Simulation summary

[WC] tetragonal PtCuAl4 (#97): cell volume per atom = 15.4 Å3/atom
[PBEsol] vanadium(IV) oxide(R): N(E) within ~0.2 eV of E_F = 0.507 states/eV per atom, spin polarization around the Fermi energy = 82.60 %, largest on-site spin moment = 1.016 Bohr magnetons
[r²SCAN] rhombohedral Li2FeCoO4 (#166), Li-site Cd, 1 in 8 (remark: doubtful: it includes the strain energy of another functional's geometry): substitution energy = 3.15 eV
[PBEsol] rhombohedral HfMoFe2Sb2(11-20) slab (#160), 8.4 Å film (remark: doubtful): specific surface energy = 2.08 J m-2
[PBE] trigonal Al3N2As(11-20) slab (#156), 4.9 Å film: E_vac − E_CBM = 4.08 eV
[PW91] 4H-metallic silver(0001) slab, 7.1 Å film (remark: doubtful: it includes the strain energy of another functional's geometry): specific surface energy = 0.67 J m-2; vs experiment: Ag (Fm-3m): mean surface energy 1.1 J/m²
[PBE0] InAlSbAs (P3m1), neutral Al vacancy (next to 4 As), 36-atom cell (remark: doubtful): M_tot per cell = 1 Bohr magnetons
[r²SCAN] GaAl2 (Immm), (001) surface, 17.4 Å film: N(E) within ~0.2 eV of E_F = 0.438 states/eV per atom